compound  symmetry  case  method  remark  result
Sn2Pb3Se6  C2  on the lattice of Sn2Ge3Se6  WC  -  density of states within about 0.4 eV of the Fermi level 0.354 states/eV per atom
Sc3CoCu2  P2/m  -  HSE  -  density of states within about 0.4 eV of the Fermi level 0.574 states/eV per atom; largest spin moment on one atom 1.637 μB
ZrScSb  P4/nmm  -  HSE  -  density of states within about 0.4 eV of the Fermi level 0.686 states/eV per atom; energy of mixing from Sc2Sb and Zr2Sb in the P4/nmm structure 69.54 meV/atom
ScVO3  R3c  -  OFR2  -  density of states within about 0.4 eV of the Fermi level 0.374 states/eV per atom; spin polarisation near the Fermi level 99.81 %; largest spin moment on one atom 1.792 μB
La3AlC  Pm-3m  -  HSEsol  -  density of states within about 0.4 eV of the Fermi level 0.525 states/eV per atom
Ce4Mn4SiGe3  I4mm  at 15 GPa  GGA-PBEsol  doubtful: two programs disagree under PBEsol  density of states within about 0.4 eV of the Fermi level 1.681 states/eV per atom
Au2TeS  Cmc21  -  r²SCAN  -  density of states within about 0.4 eV of the Fermi level 0.163 states/eV per atom
B7N6Sb  R3m  -  DFT-LDA  -  density of states within about 0.4 eV of the Fermi level 0.064 states/eV per atom
In6AlN6Sb  R3m  -  GGA-PBEsol  -  density of states within about 0.4 eV of the Fermi level 0.142 states/eV per atom
Sr3Ag2PdZn3Ga3  Cm  -  r²SCAN  -  density of states within about 0.4 eV of the Fermi level 0.430 states/eV per atom; highest zone-centre vibration of the computed cell 201.4 cm⁻¹
Ta3C2S  P63/mmc  on the lattice of Ta3B2S  HSE  -  density of states within about 0.4 eV of the Fermi level 0.352 states/eV per atom
Ga7P3Bi2Sb2  R3m  on the lattice of In7P3Bi2Sb2  DFT-LDA  -  density of states within about 0.4 eV of the Fermi level 0.180 states/eV per atom
HfTa4Mo  P-1  -  rev-vdW-DF2  -  density of states within about 0.4 eV of the Fermi level 1.185 states/eV per atom
Mg2TaO3  P-3m1  -  HSE12  doubtful: a missing or small moment may come from starting with too little spin, or none  density of states within about 0.4 eV of the Fermi level 0.107 states/eV per atom
Ag3SbO4  P-43n  -  BEEF-vdW  -  density of states within about 0.4 eV of the Fermi level 0.411 states/eV per atom
In2Sc3P2N3  C2/m  -  HSE  -  density of states within about 0.4 eV of the Fermi level 0.135 states/eV per atom
Zr2PbO2  I4/mmm  -  r2SCAN+rVV10  -  density of states within about 0.4 eV of the Fermi level 0.427 states/eV per atom
Pt5S3Se5Te2  P3m1  at 6 GPa  rVV10  -  density of states within about 0.4 eV of the Fermi level 0.305 states/eV per atom
Sc6CoNi3Zn2  I4mm  -  HISS  doubtful: the cells may be in different spin or electronic states, so their differences needn't come from the stated change  density of states within about 0.4 eV of the Fermi level 0.447 states/eV per atom; energy of mixing from Sc3Co2Zn and Sc3Ni2Zn in the P4/mmm structure 101.1 meV/atom
LuIn  P4/mmm  -  WC  -  density of states within about 0.4 eV of the Fermi level 0.743 states/eV per atom
Eu10MgCd  I4/mmm  -  v2-sregTM  -  density of states within about 0.4 eV of the Fermi level 3.541 states/eV per atom; spin polarisation near the Fermi level 74.60 %; largest spin moment on one atom 6.704 μB
La2Y2GePTe2  P2/m  -  WC  -  density of states within about 0.4 eV of the Fermi level 0.303 states/eV per atom
NbReMo2Se8  Pmm2  -1.5% biaxial strain in the (010) plane  HSE  -  density of states within about 0.4 eV of the Fermi level 0.303 states/eV per atom
AuPdSb  P213  -  OFR2  doubtful  density of states within about 0.4 eV of the Fermi level 0.420 states/eV per atom
Pt2Ni4AlGe5  I4/mmm  -  GGA-PBEsol  -  density of states within about 0.4 eV of the Fermi level 0.443 states/eV per atom
NiPtPd8Bi2  C2/m  at 4.5 GPa  vdW-DF3-opt2  -  density of states within about 0.4 eV of the Fermi level 0.861 states/eV per atom
Ta10MoW  C2/m  +1.5% biaxial strain in the (001) plane, other dimensions held  r2SCAN+D3(BJ)-ATM  -  density of states within about 0.4 eV of the Fermi level 1.121 states/eV per atom
Sc2AgGa3  Pmm2  -  HSE  -  density of states within about 0.4 eV of the Fermi level 0.425 states/eV per atom
HfZr3Ag8  Immm  -  r²SCAN  -  density of states within about 0.4 eV of the Fermi level 0.498 states/eV per atom
HfTi3Sn8  P422  -  GGA-PBEsol  -  density of states within about 0.4 eV of the Fermi level 0.779 states/eV per atom; shear modulus (Hill average) 28.71 GPa; Young's modulus (Hill average) 75.24 GPa; highest zone-centre vibration of the computed cell 272.3 cm⁻¹; Poisson's ratio (Hill average) 0.310; longitudinal speed of sound in a polycrystal 3.632 km/s
V9Ti2Re  Cmmm  +3% biaxial strain in the (010) plane, other dimensions held  DFT-LDA  -  density of states within about 0.4 eV of the Fermi level 1.574 states/eV per atom
InTi3Ag2  P4/mmm  -  HSE  -  density of states within about 0.4 eV of the Fermi level 0.576 states/eV per atom; spin polarisation near the Fermi level 8.90 %; largest spin moment on one atom 1.121 μB